Calculated properties

DFT-PBEsol gives AgYPo2 (space group R-3m, no. 166) a bulk modulus of 53 GPa. DFT (LDA) gives LiTiRhGe (space group F-43m) (on the lattice of LiHfRhGe) a bulk modulus of 111 GPa. MACE-MPA-0 (machine-learned potential) gives LiHfCoGe (space group F-43m, no. 216) (lattice parameters set to LiHfIrGe values) a bulk modulus of 69 GPa. MACE-MPA-0 (machine-learned potential) predicts that PtCo4In (space group P-6m2) has a bulk modulus of 181 GPa. DFT-PBEsol gives Al5PAs3Sb (space group C222, no. 21) (40% unlike-species pairs, C2 ordering) a bulk modulus of 70 GPa. PET-OMat-S (machine-learned potential) predicts that AgAl5 (space group P4/mmm, no. 123) has a bulk modulus of 78 GPa. EAM (force field) predicts that PtNi4 (space group Immm, no. 71) has a bulk modulus of 194 GPa. AM05 gives Na2H2Te (space group C2/c, no. 15) a bulk modulus of 19 GPa.